DFT results

formula; symmetry; functional; result
Hf₂Nb₇C₆; P1; GGA-PBEsol; "density 9.170 g/cm³; mean distance to the nearest neighbour 2.176 Å; lattice constant a 5.482 Å; lattice constant b 5.485 Å; lattice constant c 7.722 Å; mean distance from Hf to its 3 nearest neighbours 2.247 Å"
Cs₂CuMnI₃Cl₃; Fmm2; r2SCAN meta-GGA; "density 4.242 g/cm³; mean distance to the nearest neighbour 2.705 Å; lattice constant a 11.22 Å; lattice constant b 11.36 Å; lattice constant c 10.70 Å; mean distance from Cl to its nearest neighbour 2.323 Å"
Co₅RuGe₂Si; Amm2; r2SCAN meta-GGA; "density 8.783 g/cm³; mean distance to the nearest neighbour 2.364 Å; lattice constant a 2.810 Å; lattice constant b 11.61 Å; lattice constant c 6.599 Å; mean distance from Ru to its 12 nearest neighbours 2.650 Å"
VW₃B₈; P6/mmm; r2SCAN meta-GGA; "density 11.20 g/cm³; mean distance to the nearest neighbour 1.951 Å; lattice constant a 6.072 Å; lattice constant c 3.198 Å; mean distance from V to its 12 nearest neighbours 2.357 Å; mean distance from W to its 12 nearest neighbours 2.378 Å"